Formula; Symmetry; Case; Theory; Result
Pd2Ni; -; (001) film, about 12 Å thick ({110} on the underlying cubic axes); PBEsol+DMFT; "largest lasting moment of a d shell in the paramagnet 0.815 μB; largest instantaneous moment of a d shell 1.055 μB; mass enhancement of the quasiparticles 2.037"
CrP2; C2/m; (100) face, d_slab = 14.1 Å; PBEsol+DMFT; "largest lasting moment of a d shell in the paramagnet 0.370 μB; largest instantaneous moment of a d shell 1.955 μB; mass enhancement of the quasiparticles 1.229"
Cs2PbCrCl6; I4/m; -; PBEsol+DMFT; "largest lasting moment of a d shell in the paramagnet 3.863 μB; largest instantaneous moment of a d shell 3.922 μB"
Ti6Sn2O; P-3m1; -; PBEsol+DMFT; "largest lasting moment of a d shell in the paramagnet 0.267 μB; largest instantaneous moment of a d shell 1.667 μB"
Ta5Co; C2/m; (100) face, d_slab = 9.6 Å; PBEsol+DMFT; "largest lasting moment of a d shell in the paramagnet 0.513 μB; largest instantaneous moment of a d shell 1.534 μB; mass enhancement of the quasiparticles 1.263"
V2TaMoS8; P-6m2; -; PBEsol+DMFT; "largest lasting moment of a d shell in the paramagnet 0.583 μB; largest instantaneous moment of a d shell 1.848 μB"
Zr2TiGe2; P4/mbm; -; PBEsol+DMFT; "largest lasting moment of a d shell in the paramagnet 0.460 μB; largest instantaneous moment of a d shell 1.672 μB; mass enhancement of the quasiparticles 1.228"
Fe3Co4; R-3m; -; PBEsol+DMFT; "largest lasting moment of a d shell in the paramagnet 2.361 μB; largest instantaneous moment of a d shell 2.648 μB"
Cr2InS4; I41/amd; -; PBEsol+DMFT; "largest lasting moment of a d shell in the paramagnet 3.471 μB; largest instantaneous moment of a d shell 3.652 μB"
BaSrTiRuO6; F-43m; -; PBEsol+DMFT; "largest lasting moment of a d shell in the paramagnet 1.567 μB; largest instantaneous moment of a d shell 1.998 μB"
TaB; Cmcm; Nb substituting for Ta, 12.5% Nb; PBEsol+DMFT; "largest lasting moment of a d shell in the paramagnet 0.000 μB; largest instantaneous moment of a d shell 1.676 μB"
MnPt4Ni5; P4/m; -; PBEsol+DMFT; "largest lasting moment of a d shell in the paramagnet 3.640 μB; largest instantaneous moment of a d shell 3.787 μB"
Li3SbNi2O6; C2/m; (010) face, d_slab = 13.4 Å; PBEsol+DMFT; "largest lasting moment of a d shell in the paramagnet 1.883 μB; largest instantaneous moment of a d shell 1.915 μB"
MnCo4; I4/m; (110) face, d_slab = 3.9 Å; PBEsol+DMFT; "largest lasting moment of a d shell in the paramagnet 3.608 μB; largest instantaneous moment of a d shell 3.748 μB"
CoCuAl5; R3m; -; PBEsol+DMFT; "largest lasting moment of a d shell in the paramagnet 0.334 μB; largest instantaneous moment of a d shell 1.389 μB; mass enhancement of the quasiparticles 1.424"
TiVW4N6; Pm; neutral W vacancy (site 2 of 4), 24-atom cell; PBEsol+DMFT; "largest lasting moment of a d shell in the paramagnet 0.131 μB; largest instantaneous moment of a d shell 1.707 μB"
Rb2MnBr4; I4/mmm; S_Br defect (next to 1 Mn), substituted fraction x = 1/16; PBEsol+DMFT; "largest lasting moment of a d shell in the paramagnet 4.849 μB; largest instantaneous moment of a d shell 4.864 μB"
Ca2NiZn7; C222; Ag substituting for Zn (site 2 of 5), 1 in 21; PBEsol+DMFT; "largest lasting moment of a d shell in the paramagnet 0.060 μB; largest instantaneous moment of a d shell 0.871 μB"
NiAu2Sn4; C2/m; -; PBEsol+DMFT; "largest lasting moment of a d shell in the paramagnet 0.033 μB; largest instantaneous moment of a d shell 0.951 μB; mass enhancement of the quasiparticles 1.052"
TaFe4In; F-43m; -; PBEsol+DMFT; "largest lasting moment of a d shell in the paramagnet 0.972 μB; largest instantaneous moment of a d shell 1.993 μB"
Ir7Ni; Fm-3m; Zn_Ni defect, substituted fraction x = 1/4; PBEsol+DMFT; "largest lasting moment of a d shell in the paramagnet 0.378 μB; largest instantaneous moment of a d shell 1.085 μB"
Zr5MnSb3; P63/mcm; W_Zr defect (8-fold site), substituted fraction x = 1/20; PBEsol+DMFT; "largest lasting moment of a d shell in the paramagnet 3.007 μB; largest instantaneous moment of a d shell 3.301 μB"
MoSSe; Pnnm; -; PBEsol+DMFT; "largest lasting moment of a d shell in the paramagnet 0.000 μB; largest instantaneous moment of a d shell 1.733 μB"
SrMg2Ti2O7; Imm2; neutral O vacancy (next to 2 Ti), 24-atom cell; PBEsol+DMFT; "largest lasting moment of a d shell in the paramagnet 0.100 μB; largest instantaneous moment of a d shell 1.251 μB"